crystal & symmetry & case & theory & remark & result \\
\hline
tetragonal TiNbHf2O8 & P-42m & +0.75% isotropic strain within the (001) plane & PBEsol & doubtful: the cells may be in different spin or electronic states, so their differences needn't come from the stated change & energy relative to the unstrained structure 1.036 meV atom⁻¹; direction-averaged in-plane stress σ_ip (positive for tension) 3.235 GPa \\
chalcopyrite InAgS2 & - & -2% isotropic strain within the (110) plane & r²SCAN+rVV10 & - & CBM effective mass 0.13 m_0 \\
monoclinic ordered In0.4Ga0.6P0.6As0.4 & Cm & -2.25% isotropic strain within the (100) plane & PBE & - & longest center-to-vertex distance in the As coordination polyhedron 2.659 Å; lattice strain Δd/d_0 of the (100) planes 1.437 % \\
GaSe & - & sheet & PBEsol & - & EA 3.8 eV \\